Within rev-vdW-DF2, CF2C(O)CC(CF)O adsorbed on η2-CuAl(001) terminated by Al and Cu (axes b < c < a) (remark: some starts fell apart, so it may be short-lived) is found to have a q_ads (Bader) of -3.11 e, a ΔWF on adsorption, 1.48 nm² per adsorbate of 0.86 eV and an ω_max of the adsorbate (harmonic) of 1544 cm^-1.
The band of the Si-O stretch of OH bonded to Si (mixed with the motion of the slab's own bonds; bend of OH bonded to Si; 5 modes per cell) at the reacting site before the step O-Ru(C5H5)* + HCOOH → O-Ru(O2CH)* + CpH (earlier: RuCp2 binds at O-H and loses Cp as CpH) on OH-terminated α-cristobalite SiO2(101) with 4.9 single Si-OH groups per nm² (1.6 nm² cell) was studied in r²SCAN+rVV10, where its d_avg of the bonds involved in the stretching mode equals 1.630 Å, its Cartesian interatomic force constant along the bond equals 26.2 eV/Å² and its band composition (share of the assigned motion) equals 65 %.
A tantalum–yttrium defect pair (Ta_Hf–Y_Zr) in HZO in Pc, No. 7 (polar orthorhombic phase, Hf and Zr in alternate (001) planes, charge -1, spin 1/2, about C1 symmetry, nucleus: O with 1 Ta at 2.09 Å, 2 Zr at 2.13 to 2.25 Å and 1 Hf at 2.28 Å, 2.09 Å from the atom with the most spin) was studied in HSE06, where its principal component of A(¹⁷O) with the smallest absolute value equals -3.16 MHz, its ¹⁷O HFC principal value A_ii (second largest in magnitude) equals 4.11 MHz, its largest-magnitude principal value of the ¹⁷O hyperfine tensor equals 5.71 MHz and its core-polarization contribution to the ¹⁷O isotropic hyperfine coupling constant equals 0.35 MHz.
A carbon–hafnium defect pair (C_N–Hf_Al) in aluminum nitride (charge +1, spin 1/2, about C3v symmetry, nucleus: Al with 3 N at 1.87 to 1.89 Å and 1 C at 1.97 Å, 1.97 Å from the atom with the most spin, mean of 3 alike) was studied in DD-PBE0 on HSE06 geometries, where its ²⁷Al quadrupolar coupling constant equals 2.89 MHz and its atomic spin population (Voronoi partitioning) equals 0.005 electrons.
near-interface V_O, SiO2 on Si-strained Si0.75Ge0.25(001) (0.9 Å into the Si0.75Ge0.25 from interface 1, total charge 0, reaction: among the atoms of Si-Si + NH3, a step that breaks N-H and forms Si-H) was studied in HISS (remark: one path at one site in one model; a more direct path may be much lower; not checked against measurements), where its apparent reaction barrier measured from the isolated neutral site and gaseous NH3 equals 0.28 eV.
A strontium–tungsten defect pair (Sr_Hf–W_Hf) in m-hafnia (charge -2, spin 1, about C1 symmetry, nucleus: Hf with 7 O at 2.04 to 2.24 Å, 3.39 Å from the atom with the most spin) was studied in HSE06, where its atomic spin population (Voronoi partitioning) equals 0.006 electrons and its d-projected spin magnetization within the atom's PAW sphere equals 0.005 electrons.
Within rev-vdW-DF2//r²SCAN+rVV10, acetylacetone (enol) adsorbed on fluorinated bixbyite Y2O3(111), with 9.3 F per nm² (coverage 0.52 per nm², intact) (remark: not checked against measurements; one of several forms of this termination; at best metastable, as a reacted form is lower in r2SCAN+rVV10) is found to have a ΔE_ads (negative means binding) of -0.91 eV.
RuH2(PF3)4 adsorbed on Al/Ru-terminated RuAl(110) was studied in detailed balance with unit sticking on optB88-vdW//rev-vdW-DF2 (remark: the same calculation in rev-vdW-DF2 missed its lab check on binding energies; a pose with a barely broken bond is lower; some starts fell apart, so it may be short-lived), where its log10(k_d/s⁻¹) for desorption at 200 °C equals 4.3, its log10(k_d/s⁻¹) for desorption at 300 °C equals 6.7 and its log10(k_d/s⁻¹) for desorption at 400 °C equals 8.3.
The ligand transfer F* + HCOOH → HCOO* + HF, which hands HCOO to a top Zr atom (originally bonded to 6 F) on (-111) crystal plane of beta-phase ZrF4, as a surface (1.80 nm² cell) was studied in RPBE//r²SCAN+rVV10 (remark: r2SCAN+rVV10 missed its lab check on barriers; the barrier may be largely the molecule's release from another site; the saddle may be that of another motion), where its activation energy from the adsorbed state equals 1.04 eV, its energy of the TS referenced to the separated reactants equals 0.84 eV and its activation energy of the reverse reaction, measured from the adsorbed products equals -0.06 eV.
Within r²SCAN on r²SCAN+rVV10 geometries, a Cl atom (bonded to Mo, and to 3 Ta of the surface; one of 4 alike) of intact adsorbed MoCl5 on clean Ta(110) (coverage 0.81 per nm²) (remark: at best metastable, as a reacted form is lower) is found to have a ground-state q_Bader(Cl) of -0.69 e, a Bader charge of Cl with the core hole (hole charge included) of -0.17 e and a core-hole-induced increase in the adsorbate's Bader electron count (overestimates CT) of 0.62.
Within HSE06 on r²SCAN geometries, an O atom (bonded to 1 Ga and 2 Zn at 1.85 to 1.91 Å) in amorphous Ga-Zn-O with Ga:Zn = 1:2 (defect-free, quenched sample 4) (remark: such values missed their lab check; a learned potential made the glass) is found to have a ¹⁷O NMR quadrupolar coupling parameter C_Q of 4.97 MHz.
Within r²SCAN+rVV10, a short-circuited VN(001)/BaTiO3(001)/VN(001) heterostructure with BaTiO3 in the tetragonal P4mm phase (16 cation planes thick, ending in TiO2 below and BaO above, rock-salt VN strained to fit the film, abrupt single-domain model) (remark: not checked against measurements; carriers spilled into the film in r2SCAN+rVV10, so barriers and fields reflect a pinned band edge, not the interface; such voltages were far off in lab checks, mostly with the wrong sign) is found to have a (φ_n^top − φ_n^bottom)/e at zero displacement field of -0.11 V.
The reaction F* + H* → HF(g) (recombinative desorption) at two neighbouring top atoms (Ge-F and Ge-H) on otherwise H-terminated Ge(111) (1.25 nm² cell) was studied in HSE06-D3(BJ)//r²SCAN+rVV10 (remark: r2SCAN+rVV10 missed its lab check on barriers), where its activation energy equals 1.96 eV, its reverse reaction barrier relative to the adsorbed product state equals 0.40 eV and its overall energy barrier including desorption (largest rise from any state to a later one) equals 1.96 eV.
Within harmonic transition-state theory on r²SCAN+rVV10//rev-vdW-DF2, the elementary step CH2NCH* + * → CHNCH* + H* on Pt(111) (remark: the same calculation in rev-vdW-DF2 missed its lab check on barriers) is found to have a log10 of the rate constant of the forward reaction in s⁻¹ at 200 °C of 6.2, a log10 of the rate constant of the forward reaction in s⁻¹ at 300 °C of 7.4, a log10 of the rate constant of the forward reaction in s⁻¹ at 400 °C of 8.3 and a log10 of the reverse rate constant in s⁻¹ at 300 °C, per site at unit coverages of 6.3.
Within ωB97X-D3(BJ), the gas-phase TS for protolytic formation of BCl2CH3 from BCl(CH3)2 and HCl with release of CH4 (singlet path) is found to have an imaginary frequency magnitude of 1046 cm^-1, a B–H bond length (additional bond between the reactants) of 1.46 Å, an order of the additional boron-hydrogen bond between the two reacting species from Mayer analysis of 0.18 and a q_Hirshfeld (first reactant fragment) of 0.00 e.
An O atom (bonded to 3 Al at 1.73 to 1.86 Å; 2.4 Å from the defect's centre; 3.4 Å into the amorphous Al2O3 from the interface at the N face (000-1) of GaN) at interstitial H (charge -1; 5.2 Å into the amorphous Al2O3 from the interface at the Ga face (0001) of GaN) in a stack of Al2O3-on-GaN heterostructure with (0001) substrate orientation was studied in r²SCAN ΔSCF on HSE06 geometries (remark: atoms' shifts narrowly missed their lab check; one small model of the interface; the glass has partly ordered; atoms move off their sites), where its O 1s core-level shift relative to the same atom in the defect-free structure equals -0.98 eV.
Within r²SCAN-D4/SMD//B3LYP-D4, Hf-O bond breaking by H3PO4(aq) in HfO2 modeled as a Hf(OH)3-OHf(OH)3 cluster (6 further explicit waters, etchant at 1 mol/L, a path on which the metal first binds the new group) (remark: this method missed its lab check; no saddle was found, so a constrained structure stands in for it; includes the metal's uptake of water; the metal may hold too few waters; forms with a further bridge, which can be much lower, were left out) is found to have a G_rel(TS2) at 25 °C (Hf–O bond rupture, isolated reactants = 0) of -112.5 kJ/mol.
Within r²SCAN+rVV10//rev-vdW-DF2, the reaction Al(CH3CH(CH2)CH3)2(CH3)* → Al(CH3CH(CH2)CH3)(CH3)* + CH3CH(CH2)CH3* on Al-terminated D023-ZrAl3(110) (remark: the same calculation in rev-vdW-DF2 missed its lab check; no saddle, as the path falls straight to the products) is found to have an energy barrier of the proposed pathway from the adsorbed reactant of 0.21 eV and an E_max(proposed path) − E(gas-phase reactant) of -1.41 eV.
A surface Zn atom (bonded to 3 O, and to N of the adsorbate; 1.1 Å below the adsorbate-free surface's top heavy atom) beside the adsorbed product of the step O-H* + Sn(iPr)(NMe2)3 → O-Sn(iPr)(NMe2)2* + HNMe2 on hydroxylated wurtzite ZnO(0001), with 5.6 bridging OH per nm² (coverage 0.92 per nm²) was studied in r²SCAN+rVV10 (remark: the slab has an unscreened polarization field; the product may have lower forms), where its shortest Zn–O bond length equals 1.98 Å, its max. Zn-O bond distance equals 2.07 Å and its Zn(surface)-N(adsorbate) bond distance equals 2.13 Å.
the reaction Mo(PhMe)2* + O* → Mo(PhMe)* + cyclo[C(CH3)(O)CHCHCHCHCH]* on Mo(110) precovered with 9.1 O per nm² (1.75 nm² cell) was studied in RPBE//rev-vdW-DF2 (remark: includes a transfer of charge that depends on the cell, and is probably overstated; the path may rise further; only an estimate, as no saddle converged), where its ΔE‡ from the separately adsorbed reactants equals 3.35 eV.
The reaction Hf-O + HCl → Hf-Cl + H-O of one molecule with one Hf-O bond in amorphous phase of Hf2Si2O5N2 (at one 2.02 Å bond picked for a low transition state, with the attacked Hf bonded to 3 O and 2 N, and the leaving O to 1 Si and 1 Hf at an angle of 104° to the bond, before the molecule comes) was studied in r²SCAN+rVV10 (remark: a learned potential made the glass), where its q_Bader(attacked Hf) equals 2.54 e and its net atomic charge of the leaving O from Bader analysis equals -1.48 e.
Within r2SCAN, a fluorine–oxygen defect pair (F_i–O_i) in silicon (net spin 1 μB at charge 0 and 0 μB at charge -1, in a metastable form at charge 0) (remark: one charge is never the lowest (negative U); such barriers missed their lab check, and real ones can be far lower) is found to have a height of the crossing point above the initial-state minimum in the configuration coordinate diagram, electron capture at q = 0 of 0.09 eV.
Within harmonic transition-state theory on rev-vdW-DF2, the reaction Mo((CH3)3CN)2(N(CH3)2)2* → Mo((CH3)3CN)2(N(CH3)2)* + N(CH3)2* on Si-terminated tetragonal MoSi2(112) precovered with 4.8 CH3 per nm² (1.65 nm² cell) (remark: this method missed its lab check on clean surfaces' barriers; the surface itself rearranges; the layer rearranges into a higher form than its reference, and a lower one may exist; may be too fast, as any rise to the separated fragments isn't counted) is found to have a log10 of the rate constant of the forward reaction in s⁻¹ at 200 °C of -12.7, a log10 of the rate constant of the forward reaction in s⁻¹ at 300 °C of -9.2, a log10 of the rate constant of the forward reaction in s⁻¹ at 400 °C of -6.7 and a decadic logarithm of the reactive sticking coefficient at 300 °C in the absence of blocking by the layer of -23.4.
A freestanding (110) thin film (t = 2.91 nm) of osmium monosilicide in Pm-3m, No. 221 (14 atomic layers, 300 K, current along [1-10]) was studied in r2SCAN (remark: not checked against measurements), where its conductance per unit width in the ballistic limit equals 14.6 G₀/nm, its ballistic conductance normalised to cross-sectional area equals 0.389 ×10¹⁵ S/m², its bulk-normalized ballistic conductance per area equals 0.851 and its (σ/τ)/(σ/τ)_bulk at equal constant τ equals 0.566.